Simulation summary

Q: What does RPBE give for F₂ adsorbate on a clean NiSi(010) substrate, space group Pnma (No. 62, standard setting), b shortest (coverage 0.89 per nm², reacted: split into 2 × F (on Si), 1 F-F bond opened) (remark: the thin slab distorts; the surface is metastable, as it has a lower form)?
A: The shortest bond length between an F atom of the adsorbate and an Si atom of the surface is 1.64 Å.